DFT results

Formula  Symmetry  Method  Result
In3Bi2SbS6  Cm  r2SCAN+rVV10  Bi–neighbour distance averaged over the 6 closest atoms 2.838 Å; Sb–neighbour distance averaged over the 6 closest atoms 2.883 Å
Ca4Ag2BiSbS8  C2/m  HSE06  Bi–neighbour distance averaged over the 6 closest atoms 2.814 Å; Sb–neighbour distance averaged over the 6 closest atoms 2.774 Å
LaBiO4  C2/c  HSE06  Bi–neighbour distance averaged over the 6 closest atoms 2.141 Å